Computed values

- monoclinic hafnium oxide (#14), substitutional P impurity at the O site, 3-fold Hf-coordinated O site, mean distance 2.08 Å, total magnetic moment 0 μB for q = +3 and 1 μB for q = +2, metastable configuration for q = +3: HISS + one-dimensional multiphonon theory with HSE06 coupling (remark: it has rearranged away from the named sites; one charge is never the lowest (negative U); one vibration describes it poorly; other routes probably dominate; depends on where the coupling is taken; such values missed their lab check badly, and real capture can be far faster) direct multiphonon electron capture cross-section at 300 K, charge state +3 1.1e-18 cm²